With DFT-r2SCAN, we obtain for BaSbO2Cl in Cmcm an electron density of states mass of 1.6 m_e, an effective density of conduction states at 300 K of 5.1e+19 per cm³, a distance to the next conduction band of 0.89 eV, a hole mass of 3.2 m_e, a hole density of states mass of 6.0 m_e and an effective density of valence states at 300 K of 3.7e+20 per cm³.

Calculations on Y2IrPdSi4 in Amm2 with DFT-r2SCAN yield a states at the Fermi level per eV per atom of its element (Y 4d) of 0.45, a states at the Fermi level per eV per atom of its element (Ir 5d) of 0.29, a states at the Fermi level per eV per atom of its element (Pd 4d) of 0.15 and a states at the Fermi level per eV per atom of its element (Si 3p) of 0.21.